Simulation summary

r²SCAN+U+rVV10 gives CrF₄ in C2/c a C46 of -0.1 GPa. r²SCAN gives Ti₃Pd₂Pt₃ in Immm a C44 of 49.0 GPa, a C55 of 98.8 GPa and a C66 of 105 GPa.